a-In8Se72Te20 | r²SCAN+rVV10 (remark: a learned potential made the glass) | static dielectric constant ε0: 18.4